Simulation summary

## Σ5(310) grain boundary in Mo with a vacancy at the tight site in a 2-fold supercell
DFT-r2SCAN results
segregation energy per defect: -1.35 eV
boundary energy: 2.693 J/m²
excess volume: 0.424 Å

## the insertion of GeH(NH2) into H3Si-SiH3
CCSD(T) at the basis limit results
insertion barrier: 68.61 kJ/mol
reaction energy: -92.69 kJ/mol
singlet-triplet gap of the attacker: 192.41 kJ/mol

## S hop at Si(110)/SiO₂ (interface model A, path Si¹⁺-O-Si⁴⁺, across #28, Si-O-Si = 150°)
DFT-HSE06 results
migration barrier: 1.87 eV

## atomic oxygen on the Tc monolayer supported on Rh(111)
the mean of r²SCAN and BEEF-vdW results
O adsorption energy from 1/2 to 1 ML: -2.94 eV
energy of swapping the top two layers under oxygen: 0.37 eV/atom

## Si₀.₅Ge₀.₅ contacted by amorphous Ti₀.₅₀(Si,Ge)0.50 (sample 1) with Al in place of Ge at site 3 of plane 4 (neighboring atoms: 2 Ge, 2 Si)
r²SCAN (VASP, unrelaxed, k points: 2) results
segregation energy from the bulk: -0.2 eV
shift of the electron barrier: 0.851 eV

## insertion of GeH₂ into the H₃Si–SiH₃ bond
CCSD(T) (PySCF, basis: cc-pV(T+d)Z) results
insertion barrier: 19.55 kJ/mol

## Si(III)-Ge-Si(IV) migration pathway for silicon at the SiO₂/Si(001) interface (Ge substituted for O, model A, across 4, Si-O-Si = 131°)
PET-MAD (a learned potential) results
energy change in the hop: -1.52 eV

## second variant of the Σ27(552) boundary in molybdenum with one nitrogen atom segregated to interstitial position 2 and another replacing the host atom at the large-volume site
r²SCAN (our DFT code, on a learned potential's structure, mesh ang: 28, transmission mesh ang: 130) results
specific resistance: 1.046 fΩ m²

## Si diffusion at the SiO₂/Si(001) interface via the O–Si⁴⁺–O path (model A, hop around site 17, ∠Si–O–Si = 142° and 165°)
HSE06 (VASP, on a learned potential's structure, mesh: 2) results
migration barrier: 0.31 eV

## B-on-Si substitution with 4 Ti and 4 Si neighbours in the film of the a-Ti₀.₅₀Si₀.₅₀-on-Si contact (site 2, sample 3)
HSE06 + spin-orbit coupling results
segregation energy from the bulk: -0.49 eV
shift of the electron barrier: 0.03 eV

## substitutional B on Si site 1 of plane 1, with 4 Si nearest neighbors, in sample 3 of an amorphous Ni₀.₅₀Si₀.₅₀ contact to Si
r²SCAN (VASP, relaxed, k points: 4) results
segregation energy from the bulk: -0.21 eV
shift of the electron barrier: 0.068 eV
volume added by the dopant: -16.5 Å³

## Σ11(113) GB in Ir with interstitial H at site 1
r²SCAN (our DFT code, on a learned potential's structure, mesh ang: 24) results
segregation energy per defect: -0.37 eV
boundary energy: 0.11 J/m²

## substitutional S on Si site 1 of plane 2, with 4 Si nearest neighbors, in sample 19 of an amorphous Ti₀.₅₀Si₀.₅₀ contact to Si
r²SCAN (our DFT code, on VASP's structure) results
segregation energy from the bulk: -2.06 eV
shift of the electron barrier: -0.294 eV

## a Σ5 twist (100) grain boundary in Cu with its roomy atom taken out
r²SCAN (VASP, on a learned potential's structure, cutoff ev: 450, mesh ang: 32) results
segregation energy per defect: -0.746 eV
boundary energy: 1.085 J/m²

## oxygen on a monolayer of Pt on Au on Ag(111) at +0.5% strain
the mean of r²SCAN and BEEF-vdW results
O adsorption energy at 1/4 ML: -1.58 eV
energy of swapping the top two layers under oxygen: 0.39 eV/atom

## In substituting for Si in atomic layer 1 of the interface between amorphous Ti₀.₅₀Si₀.₅₀ and Si (site 3, coordinated by 4 Ti and 3 Si, sample 3)
DFT-r2SCAN results
volume added by the dopant: 9.66 Å³
energy left once the dopant is taken out: 0.00063 eV
volume change left once the dopant is taken out, in size: 0.10 Å³

## Si₀.₅Ge₀.₅ contacted by amorphous Ti₀.₅₀(Si,Ge)0.50 (sample 1) with C in place of Ge at site 3 of plane 3 (neighboring atoms: 2 Ge, 2 Si)
HSE06 + spin-orbit coupling results
segregation energy from the bulk: -0.18 eV
shift of the electron barrier: -0.002 eV

## elementary diffusion step of tellurium along an O-Si⁴⁺-O linkage in amorphous SiO₂ (structure C, around site 1, Si-O-Si bridging angles 109° and 131°)
HSE06 (CP2K, on a learned potential's structure, auxiliary basis: admm-tz2p) results
formation energy relative to the atom in crystalline Si: 0.23 eV

## chemisorbed O on 1 ML Ru/Re(0001) after dosing 30 L of O₂ at 200 K
kinetic Monte Carlo on the mean of r²SCAN and BEEF-vdW results
remark: a saddle wasn't confirmed
oxygen coverage: 0.73 ML

## O₂ on monolayer rhodium supported on ruthenium (0001) with 1/4 monolayer of adsorbed oxygen
BEEF-vdW (VASP, free layers: 2, layers: 6) results
O2 dissociation barrier: 0.00 eV
O2 dissociative adsorption energy: -1.99 eV
work function before O2 arrives: 5.79 eV

## (10-14) GB in Ru (configuration 2) with interstitial C at site 1
DFT-r2SCAN results
segregation energy per defect: -1.83 eV
excess volume: 0.361 Å

## chemisorbed oxygen on Ru(0001) dosed at 300 K with 100 L of O₂
r²SCAN (VASP) results
adsorption energy of the last O atoms: -2.06 eV
mean O adsorption energy: -2.57 eV

## elementary diffusion step of polonium along an O-Si⁴⁺-O linkage in amorphous SiO₂ (structure C, around site 38, Si-O-Si bridging angles 127° and 138°)
HSE06 (VASP, on relaxed structures, arrangements: 3) results
energy change in the hop: -2.14 eV

## insertion of SiH(SiH₃) into the H₃Si–SeH bond
MP2 (Psi4, basis: jun-cc-pV(Q+d)Z) results
insertion barrier: -65.04 kJ/mol